Simulation summary

monoclinic HfO2 (P21/c), Ta-Lu pair (Ta_Hf–Lu_Hf), charge +1, spin 1/2, about C1 symmetry, nucleus: Hf with 7 O at 2.03 to 2.29 Å, 2.14 Å from the atom with the most spin | DD-PBE0 on HSE06 geometries | Voronoi atomic spin population ρ: -0.014 electrons